First-principles data

amorphous indium gallium oxide with an atomic In:Ga ratio of 1:1, O atom (bonded to 1 In and 2 Ga; 2.51 Å from the defect) at an O vacancy (charge +2; the missing O was bonded to 3 In; nearest metals In at 1.9 Å, In at 2.3 Å, In at 2.4 Å, In at 3.1 Å and Ga at 3.2 Å) | HSE06 on r2SCAN geometries (remark: such values missed their lab check; a learned potential made the glass) | C_Q(¹⁷O): 4.26 MHz
alpha-Al2O3 [R-3c], Si on O's site, charge +4, Si relaxed off the site, like an interstitial beside a vacancy, no free-carrier scattering, 1e20 defects/cm³ | r2SCAN + T-matrix and Boltzmann transport (remark: this method missed its lab check on dopants that give free carriers; the defect's scattering is probably a little low) | in-plane (⊥ c) lattice thermal conductivity at 300 K: 24.9 W m⁻¹ K⁻¹ | c-axis lattice thermal conductivity κL at 300 K: 25.7 W m⁻¹ K⁻¹
gas-phase reaction BCl2(NH2) → BCl2 + NH2 | r2SCAN-D4//PBE0-D3(BJ) (remark: not checked against measurements) | reaction enthalpy for bond cleavage at 298 K: 534.8 kJ/mol
amorphous LuSi (a-LuSi), melted and then quenched | LDA on PBEsol geometries (remark: a learned potential made the glass) | electronic density of states at the Fermi energy: 0.54 states/(eV atom) | energy above the Cmcm crystal: 0.275 eV/atom
CuCl surface with (110) orientation, ligand transfer Cl* + H(Me2amd) → Me2amd* + HCl (Me2amd = N,N'-dimethylacetamidinate), which hands Me2amd to a top Cu atom (originally bonded to 3 Cl), 1.60 nm^2 surface supercell | rev-vdW-DF2//r2SCAN+rVV10 (remark: not checked against measurements; the product has a lower form; the whole slab distorted, so it may not be the real surface) | ΔEr from isolated reactants to desorbed products: 0.25 eV | energy to desorb the gaseous product: 0.30 eV
C-type Y2O3, substitutional As on the Y site (As_Y), site 8a, first coordination shell 6 × O, average site–O distance 2.28 Å | r2SCAN with HSE06 band edges | E_ZPL (hole capture, initial charge -2): 3.94 eV | lattice relaxation energy for hole capture by the -2 charge state: 1.11 eV | mean phonon energy ħω for hole capture at q = -2: 47 meV | lower bound to the Huang-Rhys S factor for hole capture at a centre in charge state -2: 23.6 | crossing-point barrier for nonradiative multiphonon hole capture by the center in charge state -2: 1.82 eV | PL band width W(300 K) for hole capture by the -2 state: 0.63 eV
wurtzite ZnO [P63mc], H-Ag pair (H_i–Ag_Zn), charge 0, Cs symmetry, local vibrational mode: the 2nd highest of 4, a bend or wag of H across its bond to O | RPBE at r2SCAN's lattice | ν_harm: 732 cm⁻¹
amorphous indium zinc oxide with an atomic In:Zn ratio of 2:1, O atom (bonded to 2 In and 2 Zn; 1.87 Å from the defect) at an O vacancy (charge +2; the missing O was bonded to 1 In and 3 Zn; nearest metals Zn at 2.0 Å, Zn at 2.0 Å, Zn at 2.3 Å, In at 2.7 Å and In at 3.3 Å) | LAK on r2SCAN geometries (remark: such values missed their lab check; a learned potential made the glass) | C_Q(¹⁷O): 2.21 MHz
gas-phase dissociative ionization e⁻ + HfCp(NH2)2 → HfCp(NH2) + NH2⁺ + 2 e⁻ | PBE0-D3(BJ)//ωB97X-D3(BJ) (remark: not checked against measurements) | minimum energy thermochemically required for the reaction at 0 K: 15.48 eV
lone Au atom on a substrate-free pristine 1T-HfS2 single layer, transition-state structure for through-plane migration across the sheet | r2SCAN+rVV10 | normal distance to the central plane of the 2D layer: 0.04 Å | Bader effective charge of Au, positive for electron loss: -0.14 e | distance of closest approach between Au and S atoms: 2.34 Å | distance of closest approach between Au and Hf atoms: 2.59 Å | E_def of the sheet: 3.57 eV
cubic LiPt7 [Fm-3m], DFT-r2SCAN optimised crystal structure | LAK | average Fermi velocity: 5.40 ×10⁵ m/s
H-loss channel forming GeCl2⁻ in DEA to gaseous GeHCl2 | PBE0-D3(BJ)//ωB97X-D3(BJ) (remark: not checked against measurements) | minimum energy thermochemically required for the reaction at 0 K: -0.18 eV